With r²SCAN+rVV10, we obtain for BaSi7P10 [P1] a volume of 20.4 A^3/atom.
With DFT (r2SCAN), we obtain for TbV$_{4}$Fe$_{8}$ [I4/mmm] a K$_{0}$ of 134 GPa.
Calculations on Li$_{2}$B$_{3}$O$_{4}$F$_{3}$ [P2$_{1}$2$_{1}$2$_{1}$] with r²SCAN+rVV10 yield a K$_{0}$ of 37 GPa.
Calculations on Y(OH)S [P21/m] with TASK yield a calculated direct–fundamental bandgap difference (TASK) of 0.42 eV.
Calculations on Ti$_{2}$Sn$_{3}$ [Cmce] with DFT (r2SCAN) yield a current spin polarization (I$_{maj}$ − I$_{min}$)/(I$_{maj}$ + I$_{min}$) of 0.00 %, an ω$_{p}$,min over all directions of 1.70 eV, a largest plasma energy ħω_p along any direction of 2.67 eV, a ρ$_{0λ}$ of 35.4 10⁻¹⁶ Ω m², a best-axis resistivity scaling figure of merit ρ$_{0}$ × λ of 25.8 10⁻¹⁶ Ω m² and a resistivity scaling figure of merit ρ$_{0}$ × λ (worst axis) of 58.2 10⁻¹⁶ Ω m².
Calculations on CrB-type yttrium monosilicide with DFT (r2SCAN) yield a ρ$_{calc}$ of 4.47 g/cm³, a formation energy with respect to competing phases of -77 meV atom⁻¹, a crystal binding energy relative to isolated atoms of 5.29 eV/atom and a total DOS at the Fermi energy of 0.48 per eV per atom. Experiment gives it a density of 4.53 g/cm³ (X-ray).
With r²SCANh, we obtain for LBO (lithium triborate) (remark: without LO-TO splitting) an ω$_{max}$(Γ) of 1529 cm^-1.
Calculations on Ga$_{2}$AlN$_{3}$ [Imm2] with Boltzmann equation in r²SCAN yield a Wigner coherence term as a fraction of the total lattice thermal conductivity at 300 K (r2SCAN, Boltzmann transport) of 0.00 %, a lattice thermal conductivity anisotropy ratio κ$_{max}$/κ$_{min}$ at 300 K (BTE, r2SCAN) of 1.31, a lowest principal lattice thermal conductivity at 300 K from the phonon Boltzmann equation with r2SCAN force constants of 113.78 W/(m K), a mean fractional phonon linewidth at T = 300 K from r²SCAN Boltzmann transport calculations of 0.30 % and an average κ$_{L}$ (r2SCAN, 300 K) of 126.73 W/(m K).